Crystal  Case  Method  Remark  Result
GaN (P63mc) with Be on 6.25% of the Ga sites (2.7×10²¹ cm⁻³)  periodic array of neutral dopants, at the undoped r2SCAN lattice, no spin-orbit coupling  HSE06 on r2SCAN geometries  not checked against measurements  valence band maximum relative to the Fermi level in the undoped crystal with the same hole density and a uniform neutralising background 0.311 eV
crystalline germanium (Fd-3m) doped to 1.4×10²¹ cm⁻³ with substitutional thallium (3.12 atomic percent)  neutral dopants arranged periodically, fixed undoped r2SCAN cell, without spin-orbit interaction, E_c evaluated at L  HSE06 on r2SCAN geometries  not checked against measurements  Fermi level position below the VBM in a rigid-band model of the undoped host with the same number of holes 0.489 eV; rigid-band density of states at the Fermi level of the undoped host at the same hole concentration 4.7e+21 per eV per cm³
GaAs (F-43m) at a substitutional Zn doping level of 3.4×10²⁰ cm⁻³ (Ga-site dopant fraction x = 1.56%)  periodic array of neutral dopants, at the undoped r2SCAN lattice, no spin-orbit coupling  LAK on r2SCAN geometries  not checked against measurements  E_V − E_F 0.138 eV; conduction band edge energy measured from the Fermi level 1.529 eV
SiGe (F-43m) with In on 0.926% of the Si sites (2.2×10²⁰ cm⁻³)  ordered alloy, periodic array of neutral dopants, at the undoped r2SCAN lattice, no spin-orbit coupling  LAK on r2SCAN geometries  not checked against measurements  E_V − E_F 0.117 eV; conduction band edge energy measured from the Fermi level 1.167 eV
GaAs (F-43m) with Si on 6.25% of the As sites (1.4×10²¹ cm⁻³)  periodic array of neutral dopants, at the undoped r2SCAN lattice, no spin-orbit coupling  HSE06 on r2SCAN geometries  not checked against measurements  valence band maximum relative to the Fermi level in the undoped crystal with the same hole density and a uniform neutralising background 0.358 eV
SiGe (F-43m) at a substitutional B doping level of 7.3×10²⁰ cm⁻³ (Ge-site dopant fraction x = 3.12%)  ordered alloy, periodic array of neutral dopants, at the undoped r2SCAN lattice, no spin-orbit coupling  HSE06 on r2SCAN geometries  not checked against measurements  Fermi level position below the VBM in a rigid-band model of the undoped host with the same number of holes 0.291 eV; rigid-band density of states at the Fermi level of the undoped host at the same hole concentration 4e+21 per eV per cm³
0.781 at.% Ga-substituted Ge (Fd-3m, impurity density 3.4×10²⁰ cm⁻³)  periodic array of neutral dopants, at the undoped r2SCAN lattice, no spin-orbit coupling, conduction band edge taken at L  LAK on r2SCAN geometries  not checked against measurements  Fermi level position below the VBM in a rigid-band model of the undoped host with the same number of holes 0.209 eV; rigid-band density of states at the Fermi level of the undoped host at the same hole concentration 2.6e+21 per eV per cm³
InAs (F-43m) at a substitutional Si doping level of 5.6×10²⁰ cm⁻³ (As-site dopant fraction x = 3.12%)  periodic array of neutral dopants, at the undoped r2SCAN+rVV10 lattice, no spin-orbit coupling  LAK on r2SCAN geometries  not checked against measurements  Fermi level position below the VBM in a rigid-band model of the undoped host with the same number of holes 0.176 eV; rigid-band density of states at the Fermi level of the undoped host at the same hole concentration 4.9e+21 per eV per cm³
2H polytype of MoS2 (P63/mmc) with niobium replacing 12.5% of the molybdenum (2.3×10²¹ dopant atoms per cm³)  bulk layered crystal, periodic array of neutral dopants, at the undoped r2SCAN+rVV10 lattice, no spin-orbit coupling  r2SCAN on r2SCAN+rVV10 geometries  not checked against measurements  valence band maximum relative to the Fermi level in the undoped crystal with the same hole density and a uniform neutralising background 0.700 eV
aluminum-doped 4H-SiC (P6_3mc) containing 3.0×10²¹ cm⁻³ of substitutional Al_Si (6.25% of that sublattice)  periodic array of neutral dopants, site beside 4 C (hexagonal), at the undoped r2SCAN lattice, site symmetry 3m, no spin-orbit coupling  TASK on r2SCAN geometries  not checked against measurements; another form is close in energy, and other methods may prefer it  Fermi level position below the VBM in a rigid-band model of the undoped host with the same number of holes 0.347 eV; rigid-band density of states at the Fermi level of the undoped host at the same hole concentration 1.4e+22 per eV per cm³
heavily gallium-doped Si3Ge (P-4m2) with 12.5% germanium-site substitution (1.5×10²¹ cm⁻³)  ordered alloy, periodic array of neutral dopants, at the undoped r2SCAN lattice, no spin-orbit coupling  TASK on r2SCAN geometries  not checked against measurements  E_V − E_F 0.457 eV; conduction band edge energy measured from the Fermi level 1.141 eV
Al-doped Si3Ge (P-4m2, 2.08% of Si sites substituted, 7.5×10²⁰ cm⁻³)  ordered alloy, periodic array of neutral dopants, site beside 2 Si and 2 Ge, at the undoped r2SCAN lattice, site symmetry mm2, no spin-orbit coupling  TASK on r2SCAN geometries  not checked against measurements; another form is close in energy, and other methods may prefer it  Fermi level position below the VBM in a rigid-band model of the undoped host with the same number of holes 0.318 eV; rigid-band density of states at the Fermi level of the undoped host at the same hole concentration 4e+21 per eV per cm³
0.463 at.% B-substituted Ge (Fd-3m, impurity density 2.0×10²⁰ cm⁻³)  periodic array of neutral dopants, at the undoped r2SCAN lattice, no spin-orbit coupling, conduction band edge taken at L  LAK on r2SCAN geometries  not checked against measurements  valence band maximum relative to the Fermi level in the undoped crystal with the same hole density and a uniform neutralising background 0.150 eV
2H-phase WS2 (P63/mmc) with 3.12% Nb-for-W substitution (dopant concentration 5.7×10²⁰ cm⁻³)  bulk layered crystal, periodic array of neutral dopants, at the undoped r2SCAN+rVV10 lattice, no spin-orbit coupling  r2SCAN on r2SCAN+rVV10 geometries  not checked against measurements  E_V − E_F 0.328 eV; conduction band edge energy measured from the Fermi level 1.443 eV
Ga-doped Si3Ge (P-4m2, 1.04% of Si sites substituted, 3.8×10²⁰ cm⁻³)  ordered alloy, periodic array of neutral dopants, site beside 2 Si and 2 Ge, at the undoped r2SCAN lattice, site symmetry mm2, no spin-orbit coupling  r²SCAN  not checked against measurements; another form is close in energy, and other methods may prefer it  E_V − E_F 0.181 eV; conduction band edge energy measured from the Fermi level 0.686 eV
2H-MoS2 (P63/mmc) with P on 2.08% of the S sites (7.7×10²⁰ cm⁻³)  bulk layered crystal, periodic array of neutral dopants, at the undoped r2SCAN+rVV10 lattice, no spin-orbit coupling  r2SCAN on r2SCAN+rVV10 geometries  not checked against measurements  valence band maximum relative to the Fermi level in the undoped crystal with the same hole density and a uniform neutralising background 0.380 eV
GaAs (F-43m) at a substitutional Mg doping level of 6.9×10²⁰ cm⁻³ (Ga-site dopant fraction x = 3.12%)  periodic array of neutral dopants, at the undoped r2SCAN lattice, no spin-orbit coupling  HSE06 on r2SCAN geometries  not checked against measurements  valence band maximum relative to the Fermi level in the undoped crystal with the same hole density and a uniform neutralising background 0.232 eV
0.463 at.% Al-substituted Ge (Fd-3m, impurity density 2.0×10²⁰ cm⁻³)  periodic array of neutral dopants, at the undoped r2SCAN lattice, no spin-orbit coupling, conduction band edge taken at L  TASK on r2SCAN geometries  not checked against measurements  E_V − E_F 0.167 eV; conduction band edge energy measured from the Fermi level 0.947 eV
heavily boron-doped Si3Ge (P-4m2) with 4.17% silicon-site substitution (1.5×10²¹ cm⁻³)  ordered alloy, periodic array of neutral dopants, site beside 4 Si, at the undoped r2SCAN lattice, site symmetry -42m, no spin-orbit coupling  HSE06 on r2SCAN geometries  not checked against measurements; another form is close in energy, and other methods may prefer it  Fermi level position below the VBM in a rigid-band model of the undoped host with the same number of holes 0.423 eV; rigid-band density of states at the Fermi level of the undoped host at the same hole concentration 5.9e+21 per eV per cm³
SiGe (F-43m) at a substitutional Al doping level of 8.7×10²⁰ cm⁻³ (Si-site dopant fraction x = 3.7%)  ordered alloy, periodic array of neutral dopants, at the undoped r2SCAN lattice, no spin-orbit coupling  TASK on r2SCAN geometries  not checked against measurements  E_V − E_F 0.351 eV; conduction band edge energy measured from the Fermi level 1.388 eV
InAs (F-43m) at a substitutional Si doping level of 2.8×10²⁰ cm⁻³ (As-site dopant fraction x = 1.56%)  periodic array of neutral dopants, at the undoped r2SCAN+rVV10 lattice, no spin-orbit coupling  r²SCAN  not checked against measurements  E_V − E_F 0.112 eV; conduction band edge energy measured from the Fermi level 0.230 eV
Si3Ge (P-4m2) with B on 3.12% of the Ge sites (3.8×10²⁰ cm⁻³)  ordered alloy, periodic array of neutral dopants, at the undoped r2SCAN lattice, no spin-orbit coupling  HSE06 on r2SCAN geometries  not checked against measurements  E_V − E_F 0.183 eV; conduction band edge energy measured from the Fermi level 1.073 eV
GaAs (F-43m) at a substitutional Mg doping level of 3.4×10²⁰ cm⁻³ (Ga-site dopant fraction x = 1.56%)  periodic array of neutral dopants, at the undoped r2SCAN lattice, no spin-orbit coupling  LAK on r2SCAN geometries  not checked against measurements  E_V − E_F 0.135 eV; conduction band edge energy measured from the Fermi level 1.547 eV
Si3Ge (P-4m2) with Al on 6.25% of the Ge sites (7.5×10²⁰ cm⁻³)  ordered alloy, periodic array of neutral dopants, at the undoped r2SCAN lattice, no spin-orbit coupling  r²SCAN  not checked against measurements  valence band maximum relative to the Fermi level in the undoped crystal with the same hole density and a uniform neutralising background 0.284 eV